Compound	Space group	System	Method	Result
TaNbS<sub>2</sub>Te<sub>2</sub>	P-6m2, hexagonal	(0001)-plane biaxial strain: +3%	DFT-LDA	D(E) averaged from about 0.2 eV below to about 0.2 eV above E<sub>F</sub> 0.844 states/eV per atom
Mg<sub>4</sub>CePtAg<sub>2</sub>	R-3m, rhombohedral	-	DFT (PBE)	D(E) averaged from about 0.2 eV below to about 0.2 eV above E<sub>F</sub> 1.552 states/eV per atom; spin polarisation in the vicinity of the Fermi level 63.81 %; maximum local spin moment 0.873 μB